First-principles data

We ran r2SCAN on beryllium diffusion by exchange with a vacancy in IrSi (iridium monosilicide) (Pnma, No. 62) (Si-substitutional, in a pair with V_Si, axes chosen so that c > a > b) (remark: not checked against measurements; activation energies built on it missed their lab check) and found that its activation energy for migration in the [010] direction is 0.80 eV, its E$_{m}$ (3D), upper bound is 1.44 eV and its maximum saddle-point energy of the dopant-moving jumps, with the lowest dopant–vacancy pair as zero is 0.73 eV.

We ran r2SCAN on vanadium diffusion by exchange with a vacancy in NbB$_{2}$ (niobium diboride) (P6/mmm, No. 191) (substitutional on the Nb site, paired with V_Nb) (remark: not checked against measurements; the ideal crystal is unstable in this method; activation energies built on it missed their lab check) and found that its migration barrier within the (001) plane is 5.57 eV, its E$_{m}$ (3D), upper bound is 8.28 eV and its maximum saddle-point energy of the dopant-moving jumps, with the lowest dopant–vacancy pair as zero is 4.03 eV.

We ran PBEsol on diffusion of the pair of substitutional Co and a vacancy on Al sites in bulk CsCl-type IrAl (remark: not checked against measurements; its electronic state is unsure) and found that its activation barrier for migration is 2.98 eV.